Computed values

According to ωB97X-D3(BJ), gaseous Al(C5Me5)⁺ (doublet, cation of: (pentamethylcyclopentadienyl)aluminium) has a distance from central Al to ligand C of 2.123 Å.

According to ωB97X-D3(BJ), the gas-phase protonolysis TS for Al(CH3)3 + HN(CH3)2 → Al(N(CH3)2)(CH3)2 + CH4 (singlet path) has a breaking Al–C bond length of 2.19 Å, a Mayer bond order (MBO) of the Al–C bond being broken of 0.57, a breaking H–N bond length of 1.36 Å, a Mayer bond order (MBO) of the H–N bond being broken of 0.34, an incipient Al–N bond distance of 1.92 Å and a Mayer bond order of the forming Al-N bond of 0.64.

At the ωB97X-D3(BJ) level, the gas-phase ligand exchange Al(CH3)2Cl + SiCl4 → Al(CH3)Cl2 + SiCl3CH3 shows a length of the reacting Al–C bond in the first reactant of 1.94 Å, a Mayer bond order in reactant 1 of the Al–C bond involved in the reaction of 1.10, an Al partial charge in the first reactant (Hirshfeld scheme) of 0.58 e, a r(Si-Cl) for the reacting bond of reactant 2 of 2.02 Å, a Mayer bond order of the second reactant's reacting silicon–chlorine bond of 1.25 and a Hirshfeld atomic charge q(Si) in the second reactant of 0.34 e.

According to ωB97X-D3(BJ), the gas-phase reaction Al(CH3)3 + SiH3OSiOSiH3 → Al(Si(CH3)(OSiH3)2)(CH3)2 (second reactant: a molecular model of a twofold Si, which is a silylene; surface modeled: silica) has a length of the reacting Al–C bond in the first reactant of 1.96 Å, a Mayer bond order in reactant 1 of the Al–C bond involved in the reaction of 1.05 and an Al partial charge in the first reactant (Hirshfeld scheme) of 0.59 e.

According to ωB97X-D3(BJ), gaseous Al(tBu) (name: (tert-butyl)aluminium) has a distance from central Al to ligand C of 2.007 Å.

According to ωB97X-D3(BJ), the reactant complex of the gas-phase ligand exchange Rh(C2H4)2Cp + Al(CH3)3 → Rh(C2H4)2(CH3) + Al(CH3)2Cp (singlet) has an aluminum–carbon distance for the bond that the reaction forms of 3.05 Å and an Al–C Mayer BO (bond made in the reaction) of 0.00.

At the ωB97X-D3(BJ) level, the gas-phase insertion Al(CH3)2Cl + SiF2 → Al(SiF2CH3)(CH3)Cl shows a product Al-C distance for the bond that was broken of 3.68 Å, an Al–C Mayer bond order in the product (broken bond) of 0.00, a r(Al–Si) for the bond formed in the product of 2.45 Å, an Al–Si Mayer bond order in the product (new bond) of 0.89, a r(Si–C) for the bond formed in the product of 1.85 Å and a Si–C Mayer bond order in the product (new bond) of 1.13.

At the ωB97X-D3(BJ) level, the prereaction complex for the ligand exchange Al(CH3)2Cl(g) + Al(C2H5)3(g) → Al(C2H5)(CH3)Cl(g) + Al(C2H5)2(CH3)(g) (singlet) shows a Al-C distance (shorter bond that the reaction breaks) of 1.95 Å, a Al-C Mayer bond order (shorter bond that the reaction breaks) of 1.16, a Al-C distance (longer bond that the reaction breaks) of 2.14 Å, a Al-C Mayer bond order (longer bond that the reaction breaks) of 0.57, an Al···C separation for the shorter bond made in the reaction of 2.13 Å and an Al-C Mayer index, shorter of the reaction's new bonds of 0.55.